Within HSE06, KTcBr5 in P-1 is found to have a calculated band gap of 1.79 eV.